Calculated properties

| formula | method | remark | result |
|---|---|---|---|
| the gas-phase reaction Hf(NEtMe)(OMe)3 → HfH(OMe)3 + MeN=CHMe | transition-state theory on CCSD(T)//PBE0-D3(BJ) | not checked against measurements; the saddle lies below the separated products | log10 of the high-pressure rate constant in s⁻¹ (300 °C) -2.9; log10 of the high-pressure rate constant in s⁻¹ (400 °C) -0.5 |
| gas-phase reaction Lu(OMe)3 → LuH(OMe)2 + HCHO | transition-state theory on ωB97M(2)//PBE0-D3(BJ) | not checked against measurements; the saddle lies below the separated products | log10 of the high-pressure rate constant in s⁻¹ (200 °C) -9.1; log10 of the high-pressure rate constant in s⁻¹ (300 °C) -4.2; log10 of the high-pressure rate constant in s⁻¹ (400 °C) -0.8 |